Calculated properties

Crystal	Space group	Functional	Energy of formation [eV/atom]
CoAl2Br8	C2/m, no. 12	r2SCAN+U+rVV10	-1.08
CsMo(AsO4)2	P-1, no. 2	r2SCAN+U	-1.70
YNiNpO6	P-31c, no. 163	r2SCAN+U	-2.63
C5H11NNiO7S	P2_1, no. 4	r2SCAN+rVV10	-0.74
Rb2ThI4Cl2	C2/m, no. 12	r2SCAN+rVV10	-1.88
Ti4CoPd3	P4/mmm, no. 123	DFT (r2SCAN)	-0.49
Ca2FePdO6	C2/m, no. 12	r2SCAN+U	-1.94
Hf2PdZn6	P-3m1, no. 164	DFT (r2SCAN)	-0.26
Zr6Bi2Te	Amm2	DFT (r2SCAN)	-0.47
CuMnS2	Pmma, no. 51	DFT (r2SCAN)	-0.67
YPu2F11	Ibam, no. 72	r2SCAN+U	-4.02
CaMn2O2(PO4)2	Fddd, no. 70	r2SCAN+U	-2.35
Sr3CuIn3	C2/m, no. 12	DFT (r2SCAN)	-0.43
LaPTe	Pnma	r2SCAN+rVV10	-1.47
TiFe3	P4/mmm	DFT (r2SCAN)	-0.12
KCe(SO4)2·H2O	P2_1/c, no. 14	r2SCAN+U	-2.12
Ti4AlCN2	P6_3/mmc, no. 194	DFT (r2SCAN)	-1.40
Rb5Zr4F21	P21	DFT (r2SCAN)	-3.78
Li2B12H12	P2_1/c, no. 14	DFT (r2SCAN)	-0.35
ZnIn5Ga	C2/c, no. 15	DFT (r2SCAN)	0.07
Cs4TlBr5	I4, no. 79	r2SCAN+rVV10	-1.79
C11H6O3	C2/c, no. 15	r2SCAN+rVV10	-0.21
ordered PtIn0.5Ga0.5	Pmmn, no. 59	DFT (r2SCAN)	-0.68
Ba2MgAs2	Ibam, no. 72	r2SCAN+rVV10	-1.27
Ag3SnTe4	I-42m, no. 121	r2SCAN+rVV10	-0.09
Y4IrGa12	Im-3m, no. 229	DFT (r2SCAN)	-0.65
ScNi2Ir	P4/mmm, no. 123	DFT (r2SCAN)	-0.48
AgGaI4	I-4, no. 82	r2SCAN+rVV10	-0.48
ordered K1.5Na0.5FeO4	P-3m1, no. 164	r2SCAN+U	-1.39
Ca2ScGaS5	Cmc2_1, no. 36	DFT (r2SCAN)	-1.91
Pd5InS	P4/mmm, no. 123	DFT (r2SCAN)	-0.42
Na3PO3S	R3c	DFT (r2SCAN)	-2.07